Q: What does GGA-PBEsol give for an extra O atom at an interstitial site in an m-HfO₂(010) stack between TiN(001) electrodes that already holds 3.7 more O per nm² (1.7 Å from the outermost electrode layer at interface 1, areal density 9.4×10¹³ cm⁻²) (remark: one site in one model; not checked against measurements)?
A: The formation energy with EF at the electrode Fermi level, relative to O₂ molecules is -2.05 eV.